Calculated properties

Calculations on MgGaCrO4 (#91) with r²SCAN+U (remark: without scattering by spins) yield an a-axis lattice thermal conductivity κ_lat at room temperature (r2SCAN+U, phonon BTE) of 48.00 W/mK, a lattice thermal conductivity along the b axis at room temperature (BTE, r2SCAN+U) of 48.00 W/mK, a κph ∥ c (300 K, BTE, r2SCAN with Hubbard U) of 48.52 W/mK, a lattice thermal conductivity along the most conductive direction at room temperature (BTE, r2SCAN+U) of 48.52 W/mK and an average κL at room temperature without isotope scattering (r2SCAN+U, phonon BTE) of 49.20 W/mK.